Within r2SCAN on r2SCAN+rVV10 geometries, a C atom (bonded to 2 H, N and C; C-N 1.45 Å, C-C 1.53 Å; one of 3 alike) of intact adsorbed Hf(NEtMe)4 on clean AlN(10-10) (coverage 0.59 per nm²) (remark: partly dissociated, with a bond stretched by over 18%; at best metastable, as a reacted form is lower) is found to have a Bader charge on C in the ground state of 0.46 e, a q_Bader(C) with the core hole (hole charge included) of -0.71 e, a ΔN_Bader of the adsorbate (core-hole state minus ground state, overestimates charge transfer) of 0.20 and a range of initial-state C 1s core-level shifts among like atoms (max − min) of 0.18 eV. Arsenic on the silicon sublattice at the Si core of a vacancy-type Frank partial in SiC (space group P63mc, No. 186) (4H polytype, Burgers vector 1/4[0001], line along ⟨11-20⟩, fault plane (0001), lowest core structure found, one defect per 12.3 Å of line) was studied in DFT-r2SCAN (remark: this method missed its lab check in Si), where its dislocation binding energy for a Fermi level 0.57 eV above the valence band maximum, positive if attractive equals 1.03 eV and its dislocation binding energy for a Fermi level 1.74 eV above the valence band maximum, positive if attractive equals 1.79 eV. B–N bond rupture of B(NH2)2–NHB(NH2)2, a boron nitride cluster model, by water-solvated OH⁻ (3 further explicit waters, etchant at 1 mol/L, associative path) was studied in LC-ωPBE-D3(BJ)/SMD//B3LYP-D4 (remark: this method missed its lab check), where its ΔG of the product complex vs. separated reactants (25 °C) equals 3.7 kJ/mol. A Ga atom (bonded to 5 O; 2.64 Å from the defect) (the lower in shift of 2 such) at an O vacancy holding two H (charge +2; as one H on metal and a hydroxyl; the missing O was bonded to 3 Ga; nearest metals Ga at 1.7 Å, Ga at 2.1 Å, Ga at 2.9 Å, Ga at 3.3 Å and Ga at 3.4 Å) in amorphous Ga2O3 was studied in DFT-r2SCAN (remark: not checked against measurements; a learned potential made the glass; without the cell's charged background, about 0.2 eV higher per unit of positive charge; with the core hole its sign may differ), where its initial-state ΔBE(Ga 1s) vs. the Ga mean in the defect-free film equals 0.23 eV and its initial-state contribution to the Ga 1s binding energy shift, referenced to the same atom with no defect present equals 0.16 eV. Within optB86b-vdW on r2SCAN geometries, Sb migration by the vacancy mechanism in ZrC (space group Fm-3m) (on Zr's site, paired with a vacancy of Zr, rich limits set by the pure elements or spontaneous vacancies, ignoring other compounds) (remark: the same calculation in r2SCAN missed its lab check; a lower path may be missing; diffusion in real samples may be far faster) is found to have an E_a for diffusion, equilibrium c_v, Zr-rich of 10.24 eV and an E_a for diffusion, equilibrium c_v, C-rich of 9.05 eV. the reaction cyclo[C(CH3)(NCH3)N(CH3)SiH2]* → cyclo[C(CH3)(NCH3)N(CH3)SiH]* + H* on Ni/Si-terminated NiSi(010) (axes b < a < c) was studied in harmonic transition-state theory on RPBE//rev-vdW-DF2 (remark: no saddle, as the path falls straight to the products), where its common logarithm of the rate constant of the back reaction in s⁻¹ per site, at 300 °C and unit coverages equals 7.6. Within DFT-PBEsol, the band of the symmetric Hf-O stretch of O bonded to two Hf (one mode per cell) at the reacting site after the step HfCl3* → HfCl2* + Cl* (earlier: HfCl4 dissociates at its bond to Cl) on pristine m-HfO2(-111) surface (1.3 nm² cell) (remark: such values missed their lab check in r2SCAN+rVV10; the product may have lower forms) is found to have a harmonic frequency of 489 1/cm. Within r2SCAN+rVV10, the reaction NH3 → NH2* + H* (dissociative adsorption) on adsorbate-free anatase TiO2(101) (1.16 nm² cell) (remark: so low a frequency is only rough) is found to have a lower bound on the imaginary frequency of the transition state of 192 1/cm. ClF3 on pristine hexagonal wurtzite ZnO(10-10) (coverage 0.75 per nm², reacted: split into F2Cl (on O and Zn) and F (on Zn), 1 Cl-F bond opened) was studied in r2SCAN+rVV10 (remark: not checked against measurements; other products may be lower), where its energy change on reactive adsorption of the gas-phase molecule (negative if exothermic) equals -3.08 eV. An ordered monolayer of the thiol C18H38S (R-SH → RS* + ½ H2, R = octadecyl) on clean Ta(110) (3.72 molecules per nm², 2 per cell) was studied in optB88-vdW on rev-vdW-DF2 geometries (remark: not checked against measurements; noisy by about 0.05 eV), where its φ (uncoated substrate) equals 4.99 eV. Within optB86b-vdW on r2SCAN geometries, Pt in an interstitial position (Pt_i) in Nb2N (space group P-31m, No. 162) (remark: not checked against measurements; a lower, disordered structure isn't counted) is found to have a dissolution energy of Pt, referenced to bulk Pt of 5.47 eV. Within DFT-r2SCAN, Na at a substitutional site (Na_C) in cubic diamond (C) (net spin 2 μB at charge +1 and 3 μB at charge 0, in a metastable form at charge +1) (remark: may be a broken-symmetry spin state; such values missed their lab check) is found to have a full width at half maximum of the emission band at 0 K for electron capture at charge +1 of 0.16 eV and a photoluminescence linewidth at 0 K for recombination of a valence-band hole with the defect in charge state 0 of 0.16 eV. A C atom (in C4CrO4; bonded to O and Cr) of reacted Cr(CO)6 (split into C4CrO4 (on Rh) and 2 × CO (on Rh)) on clean Rh(111) (coverage 1.01 per nm²) was studied in RPBE ΔSCF on r2SCAN+rVV10 geometries (remark: not checked against measurements; other products may be lower), where its C 1s CLS with the bare substrate's work function added, vs. gaseous Cr(CO)6 (C site bonded to O and Cr) equals -3.09 eV. The removal of one surface atom as InBr(g) on initially unpassivated InP(110) with bromine adsorbed to an areal density of 4.1 atoms/nm² (1.47 nm² cell) was studied in rev-vdW-DF2//r2SCAN+rVV10 (remark: not checked against measurements; a rebuilt layer, which a real surface needn't reach; an upper bound), where its lowest-energy removal cost among the sites examined, any ligands taken off the surface equals 2.47 eV. aqueous [Sc(C4H5O6)(H2O)6]²⁺ (dodecahedral, singlet, ligand bound by 1 alcohol OH and 1 carboxyl O, protonated at alcohol O, carboxyl O and coordinated alcohol O; ligand, in any protonation state: L-tartrate) was studied in ωB97M-V/SMD//B3LYP-D4 with no outer waters, where its WBI of the Sc–O bond to the ligand's carboxyl group equals 0.46, its Sc–ligand alcohol OH Wiberg bond index equals 0.29, its smallest Wiberg bond order among the Sc–OH2 bonds equals 0.27 and its highest WBI among the Sc–H2O bonds equals 0.33. F on O's site in amorphous In-Ga oxide (In:Ga = 1:5) (at an O site originally bonded to Ga at 1.85 Å, Ga at 1.85 Å, Ga at 1.89 Å, Fermi level at the conduction band minimum, against ½F2 and ½O2) was studied in DD-PBE0 (remark: a learned potential made the glass; not checked against measurements; one site in one model; includes a lasting rearrangement of the glass), where its defect formation energy, q = +1 equals 0.53 eV.